[PBEsol+DMFT] NiSe in P-3m1, No. 164: largest lasting moment of a d shell in the paramagnet = 0.110 μB, largest instantaneous moment of a d shell = 1.075 μB
[PBEsol+DMFT] LuScMn₂Ru₂Si₄ in C222, No. 21: largest lasting moment of a d shell in the paramagnet = 2.556 μB, largest instantaneous moment of a d shell = 2.943 μB
[PBEsol+DMFT] RhCo₃ in R-3m, No. 166, Ni incorporated on the Co sublattice (Ni_{Co}) (site 4 of 4), x_Ni = 16.7%: largest lasting moment of a d shell in the paramagnet = 0.780 μB, largest instantaneous moment of a d shell = 1.629 μB
[PBEsol+DMFT] Cr2GaC MAX phase in P63/mmc: largest lasting moment of a d shell in the paramagnet = 0.343 μB, largest instantaneous moment of a d shell = 1.934 μB
[PBEsol+DMFT] Fe₄Pt₃Ni in P4/mmm, No. 123: largest lasting moment of a d shell in the paramagnet = 2.487 μB, largest instantaneous moment of a d shell = 2.755 μB
[PBEsol+DMFT] PtPd₃Te₈ in C2/m, No. 12, P incorporated on the Te sublattice (P_{Te}) (site 2 of 3), 1 out of 24: largest lasting moment of a d shell in the paramagnet = 0.037 μB, largest instantaneous moment of a d shell = 0.826 μB
[PBEsol+DMFT] LaPd₂Au in Pmma, No. 51, Hf incorporated on the La sublattice (Hf_{La}), 1 out of 8: largest lasting moment of a d shell in the paramagnet = 0.011 μB
[PBEsol+DMFT] Ni6Zn2N, (111) film, about 12 Å thick (on the ordered crystal's own axes), with Co for the outermost Ni: largest lasting moment of a d shell in the paramagnet = 0.980 μB, largest instantaneous moment of a d shell = 1.628 μB, mass enhancement of the quasiparticles = 3.198